{"formula": "[SiF4(OH)]⁻(aq)", "case": "trigonal bipyramidal, S = 0", "xc": "B3LYP-D4/C-PCM with no outer waters", "min. bond length (Si-F) [Å]": 1.641, "max. Si-F bond distance [Å]": 1.703, "Si–O(hydroxide) bond distance [Å]": 1.662}
{"formula": "aqueous [SiF3(OH)3]²⁻", "case": "octahedral, singlet", "xc": "B3LYP-D4/C-PCM with no outer waters", "min. bond length (Si-F) [Å]": 1.741, "max. Si-F bond distance [Å]": 1.762, "minimum Si–OH bond distance [Å]": 1.767, "max. silicon–hydroxide bond length r(Si–OH) [Å]": 1.782}